Calculated properties

## SrHgAs$_{2}$O$_{7}$ [P$\bar{1}$]
DFT (r2SCAN) results
average volume per atom: 14.1 Å³/atom